## Cr2ScC2 in No. 70
GGA-PBE results
maximum atom-resolved spin moment: 0.000 Bohr magnetons

## Ag2Ni2F7 in No. 12
r²SCAN results
maximum atom-resolved spin moment: 1.820 Bohr magnetons

## W3Ni in No. 225, at the lattice parameters of TaW3
GGA-PBE results
maximum atom-resolved spin moment: 0.000 Bohr magnetons

## MgAgCrF6 in P321
PBE+U results
maximum atom-resolved spin moment: 2.910 Bohr magnetons

## FeCl2 in C2/m
GGA-PBE results
remark: not the ground state
maximum atom-resolved spin moment: 3.368 Bohr magnetons
lab value: FeCl2 (CdCl2 type, R-3m): ordered moment = 4.5 μB (for Fe, extrapolated to 0 K)

## TiYAl2O6 in Imm2
PBE+U results
maximum atom-resolved spin moment: 0.931 Bohr magnetons

## TaDyO4 in No. 13
revTPSS results
maximum atom-resolved spin moment: 4.679 Bohr magnetons

## CoCl2, sheet
GGA-PBE results
maximum atom-resolved spin moment: 2.510 Bohr magnetons